Crystal; Space group; Case; measured; Functional; Result
(100)-oriented MnVO4 surface; Cmmm, no. 65; 12.7 Å slab; -; PBE; electron work function 6.35 eV
1T-HfS2; P-3m1, no. 164; -; band gap 1.9 eV; HSE06; calculated bandgap energy 1.61 eV